Calculated properties

crystal; symmetry; case; method; remark; formation energy [eV]
Li3TaSSe3; R3m; neutral S vacancy (V(S)), 32-atom supercell, elemental reference states; DFT (PBEsol); -; 4.1
Sc2Zn2Sn; P4/mbm; neutral Sc antisite on the Zn site (Sc(Zn)), 30-atom supercell, elemental reference states; hybrid DFT (HSE06); doubtful: it includes the strain energy of another functional's geometry; 1.9
Pt3Pd3Ge2Si; P3; neutral Pt vacancy (V(Pt)), 27-atom supercell, elemental reference states; OFR2; doubtful: it includes the strain energy of another functional's geometry; 1.0
Y8Pt3PSe4; R-3m; neutral P-on-Pt antisite, 32-atom cell, from the pure elements; PET-OMat-S (machine-learned potential); -; -1.3
Ba2Ti5O9; P4/mmm; neutral O vacancy (site 3 of 4), 32-atom cell, from the pure elements; r²SCAN+D3(BJ)-ATM; -; 5.8
Sr3Rh2Cu; R-3c; neutral Cu vacancy (V(Cu)), 24-atom supercell, elemental reference states; DFT (PBEsol); -; 0.6
BaIn2S2Se2; Cccm; neutral Ba antisite on the In site (Ba(In)), 28-atom supercell, elemental reference states; hybrid DFT (HSE06); doubtful: it includes the strain energy of another functional's geometry; -0.5
Sc3Zn2Ga; P-3m1; neutral Zn vacancy (V(Zn)), 36-atom supercell, elemental reference states; PET-OMAD-S (machine-learned potential); -; 1.4